With r2SCAN+rVV10, we obtain for the bismuth thorium nitride BiTh$_{2}$N$_{2}$ [I4/mmm] a magnetic moment of 0.00 μ_B/atom. Calculations on TaIr [P4/mmm] with DFT-r2SCAN yield a magnetic moment of 0.00 μ_B/atom. With DFT-HSE06, we obtain for the barium lead hafnium oxide BaPb$_{2}$HfO$_{6}$ [R3] a magnetic moment of 0.00 μ_B/atom. Calculations on Cs$_{2}$Ni(NO$_{3}$)$_{4}$ [P-1] with r2SCAN+U (remark: the magnetic order is undecided) yield a magnetic moment of 0.11 μ_B/atom. Calculations on the La-Lu-Th compound La$_{2}$LuTh [P-3m1] with DFT-PBEsol yield a magnetic moment of 0.00 μ_B/atom. With r2SCAN+rVV10, we obtain for Au$_{3}$TeI [P2$_{1}$/m] a magnetic moment of 0.00 μ_B/atom. Calculations on the niobium technetium silicide NbTc$_{2}$Si [Fm-3m] with DFT-PBE yield a magnetic moment of 0.00 μ_B/atom. Calculations on the Ba-Cu-Zn compound BaCuZn$_{2}$ [R-3m] with DFT-r2SCAN yield a magnetic moment of 0.00 μ_B/atom. With r2SCAN+rVV10, we obtain for H5O2F [P21212] a magnetic moment of 0.00 μ_B/atom. Calculations on SrWN3 [P1] with DFT-PBEsol yield a magnetic moment of 0.00 μ_B/atom. With r2SCAN+rVV10, we obtain for the thallium gold sulfide TlAu$_{3}$S$_{2}$ [P-3m1] a magnetic moment of 0.00 μ_B/atom. With DFT-r2SCAN, we obtain for LiBe2BS4 [Pmn21] a magnetic moment of 0.00 μ_B/atom. With DFT-r2SCAN, we obtain for SrAlO(BO$_{3}$) [Pccn] a magnetic moment of 0.00 μ_B/atom. With DFT-r2SCAN, we obtain for the potassium vanadium tungsten oxide KVW$_{3}$O$_{12}$ [R3] a magnetic moment of 0.00 μ_B/atom. With r2SCAN+rVV10, we obtain for PdAs2 [Pa-3] a magnetic moment of 0.00 μ_B/atom. Calculations on the Ir-Cu-Zn-Al compound Ir$_{3}$CuZn$_{2}$Al$_{2}$ [P4/mmm] with DFT-r2SCAN yield a magnetic moment of 0.00 μ_B/atom. With DFT-r2SCAN, we obtain for the cesium lithium aluminum chloride Cs$_{2}$LiAlCl$_{6}$ [Fm-3m] a magnetic moment of 0.00 μ_B/atom. With r2SCAN+rVV10, we obtain for HgAsO3 [P-31m] a magnetic moment of 0.00 μ_B/atom. With r2SCAN+rVV10, we obtain for the cesium scandium oxide CsScO$_{2}$ [P6$_{3}$/mmc] a magnetic moment of 0.00 μ_B/atom. With r2SCAN+rVV10, we obtain for CsAgZnS2 [Cmme] a magnetic moment of 0.00 μ_B/atom. Calculations on the barium palladium phosphide Ba$_{2}$PdP$_{3}$ [P2$_{1}$/c] with r2SCAN+rVV10 yield a magnetic moment of 0.00 μ_B/atom. With r2SCAN+U, we obtain for LiNbO3-type manganese metastannate a magnetic moment of 0.00 μ_B/atom. With r2SCAN+rVV10, we obtain for CaI$_{3}$(SCN) [P2$_{1}$/m] a magnetic moment of 0.00 μ_B/atom. With r2SCAN+rVV10, we obtain for PbGe$_{2}$Se$_{2}$S [Ama2] a magnetic moment of 0.00 μ_B/atom.